compound	space group	system	functional	remark	result
Ga4S3Se	No. 8	2D sheet, layer count 1	PBE+D3(BJ)	doubtful	harmonic mean of the directional hole effective masses 3.108 mₑ
AgInSTe(11-20) slab	No. 160	t_film = 5.9 Å	PBE+D3(BJ)	doubtful: it includes the strain energy of another functional's geometry	specific surface energy 0.73 J m⁻²